C6H12Se2 [P-1, No. 2] | GW (G0W0 from r²SCAN) | theoretical smallest direct gap 4.263 eV
C16H24Cl2N2O4 [P-1, No. 2], +2% biaxial strain in the (001) plane | rVV10 | theoretical smallest direct gap 1.598 eV
Pb3CaGe2O8 [C2, No. 5], +0.5% uniaxial strain along [010] | r2SCAN | theoretical smallest direct gap 3.390 eV
Cd4PbS3Se2 [R3m, No. 160] | PBE0 | theoretical smallest direct gap 2.244 eV